Simulation summary

- conversion of adsorbed Al(C2H5)3Cl and adsorbed ScCl2 into adsorbed Al(C2H5)2Cl and adsorbed Sc(C2H5)Cl2 on Al/Sc-terminated Al3Sc(111): RPBE//rev-vdW-DF2 (remark: the saddle is only one stage's, and another may be higher; DFT didn't follow the whole path) transition-state energy relative to the separately adsorbed reactants 0.29 eV